First-principles data

The (100) surface of Mg2HgZn2Te5 (Imm2) (8.9 Å film) was studied in HISS, where its ionization potential equals 6.15 eV. The (001) facet of F6SrTi (Fm-3m, cubic) (12.8-Å-thick slab) was studied in optB88-vdW, where its ionization potential equals 9.11 eV. Within HSEsol, the (11-20) facet of Al2InN4Sc (P3m1, trigonal) (6.6-Å-thick slab) is found to have an ionization potential of 5.60 eV. Within HSEsol, the (11-20) facet of AlCNSi (P3m1, trigonal) (6.2-Å-thick slab) is found to have an ionization potential of 5.78 eV. The (10-11) facet of As2O6Sr (P6_3/mcm, hexagonal) (5.9-Å-thick slab) was studied in HSE06, where its ionization potential equals 8.25 eV. Within PBEsol, the (100) facet of AsNdOZn (P4/nmm, tetragonal) (8.0-Å-thick slab) is found to have an ionization potential of 3.80 eV. Within r2SCAN, the (001) surface of Li2O (Pnma) (5.8 Å film) is found to have an ionization potential of 3.71 eV. Within r2SCAN, the (11-20) facet of AlAsInSb (P3m1, trigonal) (10.8-Å-thick slab) is found to have an ionization potential of 5.03 eV. The (110) surface of Pb4SSe2Te (P4/mmm) (6.2 Å film) was studied in r2SCAN, where its ionization potential equals 4.36 eV. Within N12-SX, a sheet of Hf3ZrS8 is found to have an ionization potential of 7.00 eV. The (100) surface of Na5InO4 (Pmmn) (11.0 Å film) was studied in r2SCAN, where its ionization potential equals 4.08 eV. The (010) facet of Cu2SnTe3 (Imm2, orthorhombic) (6.4-Å-thick slab) was studied in r2SCAN, where its ionization potential equals 4.77 eV. Within HSE06, the (010) surface of Sr2CeO4 (Pbam) (15.4 Å film) is found to have an ionization potential of 5.00 eV. Within HSE06, the (001) surface of SrAg2GeS4 (I222) (3.8 Å film) is found to have an ionization potential of 6.20 eV. Within vdW-DF2, the (100) facet of BeS4Zn3 (I-42m, tetragonal) (13.1-Å-thick slab) is found to have an ionization potential of 6.71 eV. The (11-20) surface of Cr2InCl6 (P-31m) (6.2 Å film) was studied in HSE06, where its ionization potential equals 6.37 eV. Within PBEsol, the (110) facet of In2N4ScY (P4mm, tetragonal) (9.4-Å-thick slab) is found to have an ionization potential of 3.93 eV. The (110) facet of CrCs4Te4 (I-42m, tetragonal) (21.2-Å-thick slab) was studied in HSE06 (remark: doubtful: the step to a band edge, which was taken from another method's bands, may not hold here), where its ionization potential equals 4.05 eV. The (010) facet of Hg3STe2 (Imm2, orthorhombic) (13.4-Å-thick slab) was studied in LDA, where its ionization potential equals 5.08 eV. Within BLYP, the (100) facet of HgS2Zr (C2/c, monoclinic) (6.2-Å-thick slab) is found to have an ionization potential of 5.06 eV. The (11-20) facet of BiGaO6Te (P312, trigonal) (5.2-Å-thick slab) was studied in PBEsol, where its ionization potential equals 7.28 eV. The (100) surface of Ca3N2 (C2/m) (19.4 Å film) was studied in r2SCAN, where its ionization potential equals 2.59 eV. Within HSE06, a Cl_Au (q = 0) center in a sheet of AgAuCl4 (36 atoms/cell) is found to have an ionization potential of 7.82 eV. A (001) film of O3Pb2 (ca. 9 Å thick, outermost lead exchanged for tin) was studied in PBEsol, where its ionization potential equals 5.38 eV.